When the initial uptake of tricarbonyl(2,3-dimethylbutadiene)ruthenium with no inhibitor on wurtzite CoO(0001) with 5.7 bridging OH per nm² (a model of cobalt's native oxide) versus methylated amorphous SiO2 (a model of SiOCH), with 2.8 Si-CH3 and 1.4 OH per nm² (partial pressure of the precursor: 10 Pa) is calculated with transition-state theory on r2SCAN+rVV10 (no better than guessing on published processes) (remark: this method missed its lab check on sticking probabilities; first steps on ideal surfaces, not a film's selectivity; one patch of a glass that a learned potential made; the limits are for a further step that takes 1 s or no time; the slab may have a lower form; this approach missed its lab check on selectivity; uptake on SiOCH may be too low; uptake on oxidised Co may be too low), the lower limit of log10 of the uptake rate on oxidised Co over that on SiOCH (150 °C) is 0.8, the lower limit of log10 of the uptake rate on oxidised Co over that on SiOCH (250 °C) is 0.7, the lower limit of log10 of the uptake rate on oxidised Co over that on SiOCH (350 °C) is 0.7, the upper limit of log10 of the uptake rate on oxidised Co over that on SiOCH (150 °C) is 3.9, the upper limit of log10 of the uptake rate on oxidised Co over that on SiOCH (250 °C) is 4.8 and the upper limit of log10 of the uptake rate on oxidised Co over that on SiOCH (350 °C) is 5.4.